DFT results

* AlN(0001), with NH2 on three in four of the top Al atoms and NH3 on the rest, carrying the product of N-H* + Ru(EtCp)(NC4H4) → N-Ru(EtCp)* + pyrrole, reaction Ru(EtCp)* + H2 → RuH(EtCp)* + H* (with that H on an atom that held the fragment), slab cell with a surface area of 1.00 nm²: optB88-vdW//r2SCAN+rVV10 (remark: not checked against measurements; the polar slab has an unscreened field; the precursor's own reaction is doubtful) activation barrier relative to the adsorbed state 1.02 eV, apparent activation energy relative to the separated reactants 0.91 eV, E(adsorbed products) − E(separated reactants) 0.02 eV
* clean (100) surface of TiN, reaction Mo(CO)6 → Mo(CO)5* + CO* at a full inhibitor layer of iodoethane (bound by EtI → C2H5* + I*; 1.7 per nm²), slab cell with a surface area of 1.78 nm²: r2SCAN+rVV10 (remark: not checked against measurements; its electronic state is in doubt; the inhibitors move aside, over an unknown barrier) activation barrier relative to the adsorbed state 0.95 eV, E(adsorbed products) − E(separated reactants) -1.25 eV
* OCH$_3$-terminated α-cristobalite SiO$_2$(101) (4.9 OCH$_3$/nm²), reaction C-H* + RuO4 → C-(RuO4·H)*, slab cell with a surface area of 1.63 nm²: ωB97M-V//r2SCAN+rVV10 (remark: r2SCAN+rVV10 missed its lab check on barriers; its electronic state is in doubt) activation barrier relative to the adsorbed state 1.01 eV, apparent activation energy relative to the separated reactants 0.53 eV
* amorphous HfO$_2$ with 6.7 OH per 100 Å² of surface, reaction C5H10F3OSi* + H* → C5H11F3OSi at a full inhibitor layer of (dimethylamino)dimethyl(3,3,3-trifluoropropyl)silane (bound by SiMe2(C2H4CF3)(NMe2) + H* → SiC5H10F3* + C2H7N; 1.7 per nm²), slab cell with a surface area of 1.19 nm²: ωB97M-V//r2SCAN+rVV10 (remark: r2SCAN+rVV10 missed its lab check on layers' densities and losses; one patch of a glass that a learned potential made) activation energy (E$_{act}$) 0.93 eV, reaction energy before product desorption 0.83 eV, reaction energy ΔE, products fully separated 2.57 eV, desorption energy E$_{des}$ of the gas-phase product 1.74 eV
* β-Si$_3$N$_4$(0001) slab with surface densities of 6.0 nm⁻² for Cl and 6.0 nm⁻² for NH, reaction MoF6 → MoF5(Cl)* + F* (in which the surface's Si-Cl bond parts, with what it took from the surface in brackets), slab cell with a surface area of 1.50 nm²: optB88-vdW//r2SCAN+rVV10 (remark: r2SCAN+rVV10 missed its lab check on barriers) activation barrier relative to the adsorbed state 1.72 eV, apparent activation energy relative to the separated reactants 1.42 eV
* H-terminated Si(110) (one H per top-layer Si atom), reaction Si-H* + Ge2H6 → Si-GeH3* + GeH4, slab cell with a surface area of 1.25 nm²: HSE06-D3(BJ)//r2SCAN+rVV10 (remark: r2SCAN+rVV10 missed its lab check on barriers; a lower path may exist) activation barrier relative to the adsorbed state 2.51 eV, apparent activation energy relative to the separated reactants 2.14 eV
* pristine Mo(110), reaction HfCp2Me2 → HfC6H8* + C5H5* + CH3* (in which further bonds part too; HfCp2Me2 = bis(cyclopentadienyl)dimethylhafnium), slab cell with a surface area of 1.12 nm²: RPBE//r2SCAN+rVV10 (remark: r2SCAN+rVV10 missed its lab check on barriers; a higher saddle may lie on the way; other bonds change too; the adsorbed molecule has a nearly broken bond; the saddle covers only part of the step) activation barrier relative to the adsorbed state 0.15 eV
* amorphous WO3 with 4.1 OH per nm² (a model of tungsten's native oxide), carrying the product of O-H* + Ru(dmpd)2 → O-Ru(dmpd)* + Hdmpd, reaction Ru(dmpd)* + H2 → RuH* + Hdmpd, slab cell with a surface area of 1.46 nm²: r2SCAN+rVV10 (remark: not checked against measurements; one patch of a glass that a learned potential made; the precursor's own reaction is doubtful) activation barrier relative to the adsorbed state 0.36 eV, apparent activation energy relative to the separated reactants -0.20 eV, E(adsorbed products) − E(separated reactants) -0.38 eV